First-principles data

## wurtzite GaN [P63mc], Fe on Ga's site next to In on Ga's site, charge 0, spin 5/2, about Cs symmetry, nucleus: Ga with 4 N at 1.94 to 1.96 Å, 3.19 Å from the atom with the most spin, mean of 2 alike
r2SCAN on HSE06 geometries results
remark: the sign means little, as η is near 1
⁶⁹Ga nuclear quadrupole coupling eQV_zz/h: -2.17 MHz